Within DFT-r2SCAN, BaCuAs₂ in Cmcm, #63 (on the lattice of BaPdAs2) is found to have a mean density of states in a window of roughly ±0.2 eV centred on E_F of 0.316 states/eV per atom.
Y6Al2C in Fm-3m was studied in MS-B86bl, where its mean density of states in a window of roughly ±0.2 eV centred on E_F equals 0.691 states/eV per atom.
Within DFT-r2SCAN, MgYZn2Al in I-4m2 is found to have a mean density of states in a window of roughly ±0.2 eV centred on E_F of 0.396 states/eV per atom.
Within DFT-PBEsol, TaCu₂In in Fm3̄m, #225 (on the lattice of TaOs2In) is found to have a mean density of states in a window of roughly ±0.2 eV centred on E_F of 0.519 states/eV per atom and a mean magnitude of the group velocity on the Fermi surface of 3.469 10⁵ m/s.
AgTaWMo in Cmm2, #35 was studied in r2SCAN+SOC, where its mean density of states in a window of roughly ±0.2 eV centred on E_F equals 0.727 states/eV per atom and its mean magnitude of the group velocity on the Fermi surface equals 4.490 10⁵ m/s.
Within DFT-r2SCAN, TaSi₄C₃Ge₂ in Cm, #8 is found to have a mean density of states in a window of roughly ±0.2 eV centred on E_F of 0.315 states/eV per atom.
Ti₂PdN in R3̄m, #166 was studied in DFT-r2SCAN, where its mean density of states in a window of roughly ±0.2 eV centred on E_F equals 0.552 states/eV per atom, its mean magnitude of the group velocity on the Fermi surface equals 3.397 10⁵ m/s, its orientationally averaged unscreened plasma frequency equals 3.955 eV, its intraband plasma energy for polarisation parallel to the basal plane equals 4.494 eV, its directionally averaged resistivity–mean free path product equals 12.93 10⁻¹⁶ Ω m² and its ab-plane ρ × λ equals 10.15 10⁻¹⁶ Ω m².
Ti₃S₃Se₂Te in R3, #146 was studied in vdW-DF-C09, where its mean density of states in a window of roughly ±0.2 eV centred on E_F equals 0.341 states/eV per atom.
CaCuPtSi₂ in I4̄m2, #119 (+2.4% biaxial strain in the (001) plane) was studied in r2SCAN+SOC, where its mean density of states in a window of roughly ±0.2 eV centred on E_F equals 0.406 states/eV per atom, its energy difference ΔE with respect to the unstrained lattice equals 9.676 meV/atom and its mean biaxial stress (tension positive) equals 3.780 GPa.
Sc₃PtZn₂ in P3̄m1, #164 was studied in WC, where its mean density of states in a window of roughly ±0.2 eV centred on E_F equals 0.696 states/eV per atom.
CaRhAl₄Si₂ in P4/mmm, #123 was studied in DFT (LDA), where its mean density of states in a window of roughly ±0.2 eV centred on E_F equals 0.196 states/eV per atom.
Cu₅Ge in R32, #155 (+0.8% biaxial strain in the (0001) plane) was studied in DFT-PBEsol, where its mean density of states in a window of roughly ±0.2 eV centred on E_F equals 0.289 states/eV per atom, its energy difference ΔE with respect to the unstrained lattice equals 1.385 meV/atom and its mean biaxial stress (tension positive) equals 2.171 GPa.
Within rVV10, In₄BiSb₃ in I4mm, #107 is found to have a mean density of states in a window of roughly ±0.2 eV centred on E_F of 0.329 states/eV per atom.
NbNiGe in P6₃mc, #186 (on the lattice of ZrNiGe) was studied in DFT (LDA), where its mean density of states in a window of roughly ±0.2 eV centred on E_F equals 0.776 states/eV per atom.
TaC (tantalum carbide) in Cmcm, #63 (on the lattice of TaB) was studied in MS0, where its mean density of states in a window of roughly ±0.2 eV centred on E_F equals 0.470 states/eV per atom and its mean magnitude of the group velocity on the Fermi surface equals 6.771 10⁵ m/s.
Pt₅Mg in P4/mmm, #123 (on the lattice of Pt5Ag) was studied in DFT-PBEsol, where its mean density of states in a window of roughly ±0.2 eV centred on E_F equals 1.227 states/eV per atom.
2H-vanadium diselenide was studied in rVV10, where its mean density of states in a window of roughly ±0.2 eV centred on E_F equals 0.292 states/eV per atom, its spin polarization near the Fermi level equals -46.42 % and its largest on-site spin moment equals 0.937 Bohr magnetons.
TaNbFe in Imma, #74 was studied in HISS, where its mean density of states in a window of roughly ±0.2 eV centred on E_F equals 0.440 states/eV per atom.
Nb3Mo5 in C2 was studied in HSEsol, where its mean density of states in a window of roughly ±0.2 eV centred on E_F equals 0.387 states/eV per atom.
ZrTaSi in Imma, #74 was studied in DFT-HSE06, where its mean density of states in a window of roughly ±0.2 eV centred on E_F equals 0.510 states/eV per atom.
Within DFT-r2SCAN, RhCu₂Al in I4/mmm, #139 is found to have a mean density of states in a window of roughly ±0.2 eV centred on E_F of 0.457 states/eV per atom, a mean magnitude of the group velocity on the Fermi surface of 6.088 10⁵ m/s, an orientationally averaged unscreened plasma frequency of 6.378 eV, an intraband plasma energy for polarisation parallel to the basal plane of 6.278 eV, an unscreened plasma frequency along c of 6.574 eV and a directionally averaged resistivity–mean free path product of 8.242 10⁻¹⁶ Ω m².
Within DFT-HSE06, IrS2 in P42/mnm is found to have a mean density of states in a window of roughly ±0.2 eV centred on E_F of 0.711 states/eV per atom.
Within DFT-PBEsol, Pd₄InGaAl₄ in C2/m, #12 (-2% uniaxial strain along [001]) is found to have a mean density of states in a window of roughly ±0.2 eV centred on E_F of 0.254 states/eV per atom, an energy difference ΔE with respect to the unstrained lattice of 3.101 meV/atom and a tension-positive uniaxial stress of -3.057 GPa.
NbIr in P2₁/m, #11 was studied in HSEsol, where its mean density of states in a window of roughly ±0.2 eV centred on E_F equals 0.514 states/eV per atom and its mean magnitude of the group velocity on the Fermi surface equals 6.065 10⁵ m/s.